First-principles data

According to r²SCAN, the 12 O atoms (those within 4 Å of the defect) at interstitial H (charge -1; as H on metal; nearest metals Zn at 1.7 Å, Zn at 1.9 Å, Zn at 2.1 Å, Ga at 2.7 Å and Zn at 2.7 Å) in InGaZnO4 (amorphous, low density, 5.53 g/cm³) (remark: not checked against measurements; a learned potential made the glass; usually not the lowest form at this charge; without the cell's charged background, about 0.2 eV higher per unit of positive charge) has an initial-state contribution to the mean oxygen 1s binding-energy shift from the same atoms in the absence of the defect of -0.23 eV.